Y$_{2}$Ba$_{2}$O$_{5}$ (No. 12), Mg substitutional on Y | the study of a defect (r2SCAN, against HSE06's band edges, with one trapped carrier's self-interaction removed) | defect formation enthalpy at mid-gap E$_{F}$ under the growth conditions most favourable to the defect 0.67 eV
Ta$_{4}$CaO$_{11}$ (No. 182), Ti substitutional on Ta | the study of a defect (r2SCAN, against HSE06's band edges) | defect formation enthalpy at mid-gap E$_{F}$ under the growth conditions most favourable to the defect 0.43 eV
c-silicon, Co substitutional | the study of a defect (r2SCAN, against HSE06's band edges) | defect formation enthalpy at mid-gap E$_{F}$ under the growth conditions most favourable to the defect 3.06 eV
B20 ruthenium monosilicide, Na interstitial | the study of a defect (r2SCAN, against HSE06's band edges) | defect formation enthalpy at mid-gap E$_{F}$ under the growth conditions most favourable to the defect 6.98 eV | midgap interstitial formation energy E$_{form}$ relative to the elemental phase 6.98 eV
BaSi4O9 (P321), interstitial Zn | the study of a defect (r2SCAN, against HSE06's band edges) | defect formation enthalpy at mid-gap E$_{F}$ under the growth conditions most favourable to the defect 2.37 eV | midgap interstitial formation energy E$_{form}$ relative to the elemental phase 2.37 eV
lanthanum gallium garnet (La$_{3}$Ga$_{5}$O$_{12}$) (No. 230), Na substitutional on La | the study of a defect (r2SCAN, against HSE06's band edges, with one trapped carrier's self-interaction removed) | defect formation enthalpy at mid-gap E$_{F}$ under the growth conditions most favourable to the defect 1.41 eV | mid-gap defect formation energy minimised over sites and allowed chemical potentials 1.41 eV
beta-gallium(III) selenide, As substitutional on Se | the study of a defect (r2SCAN, against HSE06's band edges, with one trapped carrier's self-interaction removed) | defect formation enthalpy at mid-gap E$_{F}$ under the growth conditions most favourable to the defect 0.56 eV
cubic zirconium(IV) nitride, native N interstitial | the study of a defect (r2SCAN, against HSE06's band edges) | defect formation enthalpy at mid-gap E$_{F}$ under the growth conditions most favourable to the defect 3.53 eV | midgap interstitial formation energy E$_{form}$ relative to the elemental phase 3.53 eV
AgTaP2O6(P2O7) (P212121), interstitial H | the study of a defect (r2SCAN, against HSE06's band edges, with one trapped carrier's self-interaction removed) | defect formation enthalpy at mid-gap E$_{F}$ under the growth conditions most favourable to the defect 0.57 eV
ZnSb$_{2}$ (No. 96), Sn substitutional on Sb | the study of a defect (r2SCAN, against HSE06's band edges) | defect formation enthalpy at mid-gap E$_{F}$ under the growth conditions most favourable to the defect 0.64 eV
ordered CdSiAs$_{1.5}$P$_{0.5}$ (No. 5), Ni interstitial | the study of a defect (r2SCAN, against HSE06's band edges) | defect formation enthalpy at mid-gap E$_{F}$ under the growth conditions most favourable to the defect 1.60 eV | midgap interstitial formation energy E$_{form}$ relative to the elemental phase 0.96 eV
beta-NaFeO2-type zinc germanium nitride, Be interstitial | the study of a defect (r2SCAN, against HSE06's band edges) | defect formation enthalpy at mid-gap E$_{F}$ under the growth conditions most favourable to the defect 2.78 eV | midgap interstitial formation energy E$_{form}$ relative to the elemental phase 1.07 eV
HgAg$_{2}$GeTe$_{2}$S$_{2}$ (No. 5), H interstitial | the study of a defect (r2SCAN+rVV10, against HSE06's band edges) | defect formation enthalpy at mid-gap E$_{F}$ under the growth conditions most favourable to the defect 1.04 eV
Cd4ZnS5 (R3m), P on S's site | the study of a defect (r2SCAN, against HSE06's band edges, with one trapped carrier's self-interaction removed) | defect formation enthalpy at mid-gap E$_{F}$ under the growth conditions most favourable to the defect 0.85 eV
olivine-type Mg$_{2}$GeS$_{4}$, Zn substitutional on Ge | the study of a defect (r2SCAN, against HSE06's band edges, with one trapped carrier's self-interaction removed) | defect formation enthalpy at mid-gap E$_{F}$ under the growth conditions most favourable to the defect 1.54 eV | mid-gap defect formation energy minimised over sites and allowed chemical potentials 1.54 eV
pure-silica zeolite A (SiO$_{2}$), P substitutional on Si | the study of a defect (r2SCAN, against HSE06's band edges) | defect formation enthalpy at mid-gap E$_{F}$ under the growth conditions most favourable to the defect 0.62 eV